DFT results

rock-salt VC (Fm-3m, no. 225) was studied in LAK, where its density of states N(E) averaged over approximately E_F ± 0.4 eV equals 0.541 states/eV per atom.

Within PBE, the ordered In0.5Ga0.5Sb(100) surface (Pmn21, no. 31) (6.7 Å film) is found to have an IP of 4.66 eV.

Within PBE, the Fe2CoNi(110) surface (P4/mmm, no. 123) (8.1 Å film) is found to have a vacuum work function of 4.56 eV.

A neutral arsenic monovacancy (V_{As}) (site 3 of 5) in ordered Ga0.8Al0.2As (Cm, no. 8) (30-atom cell, from the pure elements) was studied in PBE+D3 (remark: doubtful: it includes the strain energy of another functional's geometry), where its formation energy equals 3.64 eV.